Calculated properties

Formula	Case	Functional	Remark	Result
α-cristobalite SiO₂(101) with a single-silanol density of 4.9 nm⁻²	reaction O-SiCl3* + H2O2 → O-SiCl2(OOH)* + HCl (co-reactant's ligand exchange; following O-H* + SiCl4 → O-SiCl3* + HCl; the grafted Si is bonded to one O of the surface), 1.63 nm² cell	RPBE//r2SCAN+rVV10	not checked against measurements	binding energy of the reactant to the surface (negative if bound) -0.11 eV; net energy change from isolated reactants to isolated products 0.14 eV; reaction energy ΔE at the best site sampled, with reactants and products at infinite separation -0.11 eV; pre-desorption reaction energy E_rxn (vs. separated reactants) 0.00 eV; energy cost of releasing the product molecule from the surface into the gas phase 0.14 eV
2×1-reconstructed Ge(100) with SH and H sharing each dimer and no alternation of the SH side along the row	reaction S-H* + SiH3(NiPr2) → S-SiH3* + HNiPr2 (first ligand exchange), 1.28 nm² cell	ωB97M-V//r2SCAN+rVV10 with a CCSD(T) cluster correction	not checked against measurements	E_ads of the unreacted molecule (negative = bound) -0.65 eV; E(separated products) − E(separated reactants) -0.54 eV; pre-desorption reaction energy, from separated reactants to adsorbed products -1.05 eV; E_des (product) 0.50 eV